## CsCrFeP2 [I-4m2]
GGA-PBEsol results
volume: 20.6 Å³/atom

## RaCd2As2 [I4/mmm]
HSEsol results
theoretical least direct gap: 0.53 eV
theoretical band gap with spin-orbit coupling: 0.44 eV
density: 7.55 g/cm³
energy above competing phases: 22 meV/atom

## Ta3WC4 [I4/mmm]
r²SCAN results
density: 14.73 g/cm³
energy above competing phases: 122 meV/atom
cohesive energy: 8.23 eV/atom
states at Fermi level: 0.34 per eV per atom

## Rb2AgPS4 [Fddd]
r2SCAN+rVV10 results
formation energy: -0.87 eV/atom

## Ta3SiB5 [Cmcm]
GGA-PBE results
magnetic moment: 0.00 μB/atom

## Sr2HfTiO6 [I4/m]
GGA-PBE results
magnetic moment: 0.00 μB/atom

## CsMn2FeSe4 [P2]
r²SCAN results
remark: the magnetic order is undecided
magnetic moment: 0.62 μB/atom

## CrVTeBr3 [Pmm2]
r2SCAN+U+rVV10 results
remark: the magnetic order is undecided
largest atomic moment: 3.37 μB
magnetisation: 0.44 T
size of the spin polarisation at Fermi level: 91 %
lead of parallel spins over the best other order: 2.2 meV per magnetic atom

## NbAl4 [P4/nmm], compare: mixture
RPBE against the same mixture results
energy in RPBE above the mixture of its competing phases: 26 meV per atom

## HgBr2 [Cmc21]
r2SCAN+rVV10 results
magnetic moment: 0.00 μB/atom

## NiAuPbSn [P3m1]
r²SCAN results
bulk modulus: 93 GPa

## TlCrS2 [R-3m]
HSE results
theoretical band gap: 0.25 eV